{"compound": "amorphous InGaZnO4 of low density (5.53 g/cm³)", "system": "O atom (bonded to 1 In and 2 Ga; 3.00 Å from the defect) at interstitial H (charge -1; as H on metal; nearest metals Zn at 1.6 Å, Zn at 1.7 Å, Zn at 2.9 Å, Zn at 3.1 Å and In at 3.3 Å)", "method": "r²SCAN", "remark": "such values missed their lab check; a learned potential made the glass; usually not the lowest form at this charge", "quadrupole coupling C_Q of ¹⁷O [MHz]": 6.13, "field-gradient asymmetry η": 0.32}